Within r2SCAN, In2B3N5 (space group #119) (at 2 GPa) is found to have a volume change of -0.795 %.
WIn2OF5 (space group #107) (at 6 GPa) was studied in r2SCAN, where its volume change equals -18.25 %.